Calculated properties

| formula | symmetry | method | formation enthalpy [eV/atom] |
|---|---|---|---|
| Ta12Ga3Ge | Fm-3 | MACE-MPA-0 (machine-learned potential) | -0.2 |
| Zr4NbN5 | C2/m | PET-OMat-S (machine-learned potential) | -1.7 |